ωB97M-V//r2SCAN+rVV10 run on Si(001)-(2×1):H with a single Ge atom directly beneath the reaction site, reaction Si2H6(g) + H* → SiH3* + SiH4(g) (exchange with a surface group; the molecule's Si atom gives one of its own H atoms to the leaving group, and takes the surface's) at a surface Si atom, 2.36 nm² cell (remark: not checked against measurements) finished: adsorption energy before reaction (negative if bound) = -0.49 eV, reaction energy (from the separated reactants to the separated products) = -0.33 eV, reaction energy (from the separated reactants to the adsorbed products, before desorption) = -0.52 eV, desorption energy of the gaseous product = 0.20 eV
HSE06-D3(BJ)//r2SCAN+rVV10 run on (111) face of silicon capped with chlorine atoms, reaction SiH4(g) + Cl* → H* + SiH3Cl(g) (exchange with a surface group; the two bonds swap partners) at a surface Si atom, 1.15 nm² cell (remark: not checked against measurements) finished: adsorption energy before reaction (negative if bound) = -0.18 eV, reaction energy (from the separated reactants to the separated products) = 0.00 eV, reaction energy (from the separated reactants to the adsorbed products, before desorption) = -0.31 eV, desorption energy of the gaseous product = 0.30 eV
HSE06-D3(BJ)//r2SCAN+rVV10 with a ωB97M-V cluster correction run on α-cristobalite SiO2(101) with 4.9 single silanols per nm², etch step (*NH)2(*O)SiF + HCl(g) → (*NH)2SiClF + *OH (HCl breaking the Si-O back bond; NH in place of two of the site's O neighbours), 1.63 nm² cell (remark: not checked against measurements) finished: adsorption energy before reaction (negative if bound) = -0.48 eV, reaction energy (from the separated reactants to the product) = 0.45 eV
HSE06-D3(BJ)//r2SCAN+rVV10 run on amorphous Si3N4 with 4.3 F and 4.3 NH per nm², etch step (*N)2SiF2 + FNO(g) → (*N)SiF3 + *N(NO) (FNO breaking the Si-N back bond; once the site has reacted with 1 HF), at the Si that starts bonded to F at 1.58, F at 1.58, N at 1.72 and N at 1.74 Å, whose 1.72 Å bond breaks, 1.16 nm² cell (remark: not checked against measurements; one patch of a glass that a learned potential made; one site of one small amorphous model; the surface is metastable, as it has a lower form) finished: adsorption energy before reaction (negative if bound) = -0.36 eV, reaction energy (from the separated reactants to the product, at the best site found) = -1.61 eV
ωB97M-V//r2SCAN+rVV10 run on hydroxylated α-Al2O3 substrate, (0001) face, bridging OH site density 15.3 nm⁻², reaction O-H* + RuCp2 → O-Ru(C5H5)* + CpH (first ligand exchange), 1.37 nm² cell (remark: not checked against measurements) finished: adsorption energy before reaction (negative if bound) = -0.88 eV, reaction energy (from the separated reactants to the separated products) = 1.73 eV, reaction energy (from the separated reactants to the separated products, at the best site found) = 1.47 eV, reaction energy (from the separated reactants to the adsorbed products, before desorption) = 2.70 eV
ωB97M-V//r2SCAN+rVV10 run on hydroxylated (001) surface of monoclinic ZrO2, bearing 7.5 bridging OH groups per square nanometre, reaction O-Hf(NMe2)3* + H2O → O-Hf(NMe2)2(OH)* + HNMe2 (co-reactant's ligand exchange; following O-H* + Hf(NMe2)4 → O-Hf(NMe2)3* + HNMe2; the grafted Hf is bonded to two O and one OH of the surface), 1.07 nm² cell (remark: not checked against measurements) finished: adsorption energy before reaction (negative if bound) = -0.98 eV, reaction energy (from the separated reactants to the separated products) = -0.27 eV, reaction energy (from the separated reactants to the separated products, at the best site found) = -0.91 eV, reaction energy (from the separated reactants to the adsorbed products, before desorption) = -1.14 eV, desorption energy of the gaseous product = 0.87 eV